With r²SCAN+U, we obtain for NiCr7O12 (space group R3c, #161) a ⟨q_Bader⟩(Ni) of 1.36 e, a ⟨q_Bader⟩(Cr) of 1.89 e and a ⟨q_Bader⟩(O) of -1.22 e.

Calculations on La2Au3Zn5 (space group Ibam, #72) with r²SCAN yield a D(EF) with spin-orbit interaction of 0.52 per eV per atom.

Calculations on Ti2RuGa2 (space group P4/mbm) with r²SCAN yield a formation energy from the elements of -0.54 eV per atom.

With r²SCAN, we obtain for Au6GaSn2 (space group C2/m, #12) a distance between the nearest gold and gallium atoms of 2.58 Å and a distance between the nearest gold and tin atoms of 2.74 Å.